Calculated properties

* Cl_i in amorphous InGaZnO4 with a low mass density of 4.75 g/cm³, Fermi level at the conduction band minimum, against ½Cl2: HISS (remark: a learned potential made the glass; not checked against measurements) standard deviation over sites of the formation energy (charge -1) 0.42 eV